scheelite-type BaWO4 [I41/a], -3% biaxial strain in the (001) plane
functional: DSH
calculated smallest direct gap: 8.224 eV

Sr2BaBN3 [P4/mmm]
functional: DFT-PBEsol
remark: doubtful: the gap is so narrow that the bands may be crossed or inverted
calculated smallest direct gap: 0.040 eV